Simulation summary

crystal  symmetry  functional  theoretical electronic band gap [eV]
NbZn3Mg12Te16  I-42m  hybrid DFT (HSE06)  1.06
Y14H3O14F11  R3  DFT (r2SCAN)  4.80